First-principles data

4H-silicon carbide, S replacing Si, lowest formation energy configuration for each q by DFT (r2SCAN) (remark: not checked against measurements) => relaxation volume in charge state 0 4.0 Å³, slope of the defect formation energy versus biaxial strain in the (001) plane (tensile positive) for charge state 0 -185 meV/%, strain sensitivity of the defect formation energy under [100] uniaxial tensile stress, signed minimum over orientations (q = 0) -120 meV/%, dE_f/dε for uniaxial stress ∥ [100] (ε > 0 in tension, q = 0, max. over orientations) 18 meV/%